First-principles data

formula	space group	case	functional	result
LaPtCuGe₂	P4/nmm, tetragonal	-	PBE	net magnetization 0.00 μB/atom
BiSbSi₂Se₆	R3, rhombohedral	-	optB88-vdW	net magnetization 0.00 μB/atom
TiVC2	R-3m	-	PBE	ΔEf -0.65 eV per atom
La₂NiTiO₆	P2₁/m, monoclinic	-	PBE	calculated bandgap 1.24 eV
Ca₂(OH)₄·3H₂O	C2, monoclinic	-	r2SCAN+D3	ΔEf -1.57 eV per atom
FeVO₄-II	-	-	r2SCAN+U	transport spin polarization for the optimal current direction 0.0 %; maximal altermagnetic spin-splitting energy 0.00 eV; average AM spin splitting 0.000 eV; stabilization energy of the best altermagnetic state over the best non-altermagnetic state -2.8 meV per magnetic atom
YTeI	C2/m, monoclinic	-	r2SCAN+D4	volume 38.6 Å³ per atom
K₂NiPdF₆	P4/mmm, tetragonal	-	r2SCAN linear response	linear-response magnon bandwidth W 358 meV; paramagnetic Curie temperature θp from linear-response theory -658 K; linear-response magnon speed 73.0 km s⁻¹
BaZnBr₄	P-42₁c, tetragonal	-	r2SCAN+rVV10	net magnetization 0.00 μB/atom
LaMnCuSi₂	I-4m2, tetragonal	-	r2SCAN	ΔEf -0.60 eV per atom
Sr2MnGaO5	Ima2	-	r2SCAN+rVV10	mass density 5.33 g/cm3; signed distance to the hull of all other phases (positive above) -8 meV atom⁻¹; cohesive energy (E_coh) 5.42 eV per atom
Cs₂NaAsO₄	P2₁/m, monoclinic	-	HSE06	calculated bandgap 5.62 eV
La₂Fe₂Si₂N	C2/m, monoclinic	-	r2SCAN	net magnetization 0.00 μB/atom
Li2EuIrIn2	Cmcm	-	r2SCAN	maximum local magnetic moment 6.79 μB; μ0M 0.00 T; magnitude of the spin polarisation P at the Fermi energy 0.0 %; ferromagnetic stabilization energy relative to the lowest competing magnetic order -6 meV per magnetic atom
Co2O3	P-1	-	r2SCAN+U	net magnetization 0.80 μB/atom
Ta₁₂Re₄PdSe₂	I4/mmm, tetragonal	no spin	r2SCAN+rVV10	volume 17.4 Å³ per atom